A Pd-for-Ni substitution in Sn6Au3Ni2Co (space group C2/m) (16.7% Pd) was studied in HSE06, where its density of states within about 0.4 eV of the Fermi level equals 0.334 states/eV per atom.